With r²SCAN+rVV10, we obtain for monoclinic Ba₂SnBiP (P2₁/m, monoclinic) a real dielectric function ε1(633 nm) of 12 and an ε2 at 633 nm of 9.6.